Computed values

Crystal  Case  Method  Remark  Result
aqueous cleavage of the Si-Si bond of SiH(OH)-SiH2 in the ring SiH(OH)(SiH2)5 (a cluster model of amorphous silicon) by water  extra explicit H2O: 3, medium: pure water, mechanism: direct with no adduct  ωB97M-V/SMD//B3LYP-D4  this method missed its lab check; the change with temperature is unreliable  effective activation Gibbs energy at 80 °C (maximum rise above the lowest preceding minimum, reactants included) 98.4 kJ/mol; log10 of the Eyring rate constant per bond (s⁻¹) in pure water at 80 °C -1.7; effective activation Gibbs energy at 160 °C (maximum rise above the lowest preceding minimum, reactants included) 113.0 kJ/mol; log10 of the Eyring rate constant per bond (s⁻¹) in pure water at 160 °C -0.7
aqueous cleavage of the Si-H bond of Si(OH)-H on an edge of a ten-atom cage cut from silicon and capped with H, as on a (100) face (a cluster model of silicon) by water (helped by NH3)  3 additional explicit water molecules, 1 M etchant, associative mechanism  ωB97M-V/SMD//B3LYP-D4  this method missed its lab check; the change with temperature is unreliable; rough, as its top isn't a saddle  effective activation Gibbs energy at 80 °C (maximum rise above the lowest preceding minimum, reactants included) 86.0 kJ/mol; log10 of the per-bond transition state theory rate in s⁻¹ at 80 °C in 1 M etchant 0.1
Si(CH₃)₂(NH₂)-NHSiH₃ + HF₂⁻ + NH₄⁺ reaction (aqueous, Si-N cleavage, SiCN cluster model)  associative reaction path, 1 M etchant as a preformed complex, 3 added explicit waters  ωB97M-V/SMD//B3LYP-D4  this method missed its lab check; the change with temperature is unreliable; probably overstates the barrier, as another protonated group would leave first; ωB97M-V's Si-N barriers are far below those from measured etch rates  effective activation Gibbs energy at 80 °C (maximum rise above the lowest preceding minimum, reactants included) 38.6 kJ/mol; per-bond log10 TST rate (rate in s⁻¹) for 1 M preassociated etchant at T = 80 °C 7.2
breaking of the Si-Ge bond in a cluster model of SiGe, SiH₂(GeH₃)-GeH₃, on reaction with OH⁻ in the aqueous phase  6 additional explicit water molecules, 1 M etchant, associative mechanism  ωB97M-V/SMD//B3LYP-D4  this method missed its lab check; the change with temperature is unreliable; ωB97M-V's barriers for Ge and SiGe are far above those from measured etch rates  effective activation Gibbs energy at 80 °C (maximum rise above the lowest preceding minimum, reactants included) 64.1 kJ/mol; log10 of the per-bond transition state theory rate in s⁻¹ at 80 °C in 1 M etchant 3.4
the aqueous cleavage of the Ge-O bond of Ge(OGeH3)2(OH)-OGeH3 (a cluster model of GeO2) by water  3 further explicit waters, in pure water, associative path  ωB97M-V/SMD//B3LYP-D4  this method missed its lab check; the change with temperature is unreliable  effective activation Gibbs energy at 80 °C (maximum rise above the lowest preceding minimum, reactants included) 78.6 kJ/mol; log10 of the Eyring rate constant per bond (s⁻¹) in pure water at 80 °C 1.2; effective activation Gibbs energy at 160 °C (maximum rise above the lowest preceding minimum, reactants included) 94.6 kJ/mol; log10 of the Eyring rate constant per bond (s⁻¹) in pure water at 160 °C 1.6
Si–O bond cleavage in Si(OH)₃-OH by F⁻ in aqueous solution  6 additional explicit water molecules, 1 M etchant, associative mechanism  ωB97M-V/SMD//B3LYP-D4  this method missed its lab check; the change with temperature is unreliable  effective activation Gibbs energy at 80 °C (maximum rise above the lowest preceding minimum, reactants included) 75.7 kJ/mol; log10 of the per-bond transition state theory rate in s⁻¹ at 80 °C in 1 M etchant 1.7
the aqueous cleavage of the Si-N bond of SiF3-N(CH3)2 (a cluster model of SiCN) by HF  3 further explicit waters, etchant at 1 mol/L, associative path  ωB97M-V/SMD//B3LYP-D4  this method missed its lab check; the change with temperature is unreliable; rough, as its top isn't a saddle; ωB97M-V's Si-N barriers are far below those from measured etch rates  effective activation Gibbs energy at 80 °C (maximum rise above the lowest preceding minimum, reactants included) 62.1 kJ/mol; log10 of the per-bond transition state theory rate in s⁻¹ at 80 °C in 1 M etchant 3.7
the aqueous cleavage of the Si-O bond of Si(OH)2F-OH by F⁻ with NH4⁺  3 further explicit waters, etchant at 1 mol/L, its parts already together, associative path  ωB97M-V/SMD//B3LYP-D4  this method missed its lab check; the change with temperature is unreliable  effective activation Gibbs energy at 80 °C (maximum rise above the lowest preceding minimum, reactants included) 57.4 kJ/mol; per-bond log10 TST rate (rate in s⁻¹) for 1 M preassociated etchant at T = 80 °C 4.4
aqueous-phase oxidation of Ga(OH)₂(H₂O)-PH₂ (a model cluster for GaP) with H₂O₂ at the Ga-P bond  multistep oxidation in 1 M etchant with 4 extra explicit solvent waters  ωB97M-V/SMD//B3LYP-D4  this method missed its lab check; the change with temperature is unreliable; probably too high, as this functional overestimates saddles with a long O-O bond; the metal has fewer neighbors than in many solids, so may react far more easily than its film; the metal may hold too few waters; ωB97M-V's barriers on metals are below measured ones  effective activation Gibbs energy at 80 °C (maximum rise above the lowest preceding minimum, reactants included) 104.5 kJ/mol; log10 of the per-bond transition state theory rate in s⁻¹ at 80 °C in 1 M etchant -2.6
aqueous cleavage of the Si-Sb bond of SiH2(OH)-SbH2 (a cluster model of antimony-doped silicon) by acid hydrolysis with H3O⁺  3 additional explicit water molecules, 1 M etchant, associative mechanism  ωB97M-V/SMD//B3LYP-D4  this method missed its lab check; the change with temperature is unreliable; probably too high, as the hydronium must stay beside the bond  effective activation Gibbs energy at 80 °C (maximum rise above the lowest preceding minimum, reactants included) 121.4 kJ/mol; log10 of the per-bond transition state theory rate in s⁻¹ at 80 °C in 1 M etchant -5.1; effective activation Gibbs energy at 160 °C (maximum rise above the lowest preceding minimum, reactants included) 136.7 kJ/mol; log10 of the per-bond transition state theory rate in s⁻¹ at 160 °C in 1 M etchant -3.5
HCl-induced Hf–O bond scission in HfF₃-OSi(OH)₃ (a cluster representing hafnium silicate) in water  route starting with metal binding of the new group, in 1 M pre-associated etchant with 3 extra explicit solvent waters  ωB97M-V/SMD//B3LYP-D4  this method missed its lab check; the change with temperature is unreliable; the metal has fewer neighbors than in many solids, so may react far more easily than its film; the metal may hold too few waters; ωB97M-V's barriers on metals are below measured ones; forms with a further bridge, which can be much lower, were left out  effective activation Gibbs energy at 80 °C (maximum rise above the lowest preceding minimum, reactants included) 40.3 kJ/mol; per-bond log10 TST rate (rate in s⁻¹) for 1 M preassociated etchant at T = 80 °C 6.9
aqueous-phase hydrolysis of the In-P linkage by H₃O⁺ in the In(OH)₂(H₂O)-PH₂ cluster representing InP  1 extra explicit H2O, etchant concentration 1 mol/L, hydrolytic mechanism  ωB97M-V/SMD//B3LYP-D4  this method missed its lab check; the change with temperature is unreliable; the metal has fewer neighbors than in many solids, so may react far more easily than its film; the metal may hold too few waters; with so few waters the barrier may be far off; ωB97M-V's barriers on metals are below measured ones  effective activation Gibbs energy at 80 °C (maximum rise above the lowest preceding minimum, reactants included) 114.5 kJ/mol; log10 of the per-bond transition state theory rate in s⁻¹ at 80 °C in 1 M etchant -4.1; effective activation Gibbs energy at 160 °C (maximum rise above the lowest preceding minimum, reactants included) 118.7 kJ/mol; log10 of the per-bond transition state theory rate in s⁻¹ at 160 °C in 1 M etchant -1.4